{"compound": "FeMoO₆Ta", "space_group": "P4₂nm", "method": "r²SCAN+U", "band-gap shift per unit pressure [meV/GPa]": -14.4, "calculated slope of Eg versus the natural logarithm of volume [eV]": 2.93, "calculated derivative of the smallest direct gap with respect to ln V [eV]": 2.92, "slope of ln(magnetic moment) vs. ln(volume)": 0.20, "bulk modulus [GPa]": 204}
{"compound": "F₆KMoPb", "space_group": "P3̄1c", "method": "r²SCAN+U", "mean Mo spin magnetic moment including the spin polarization it induces [Bohr magnetons]": 3}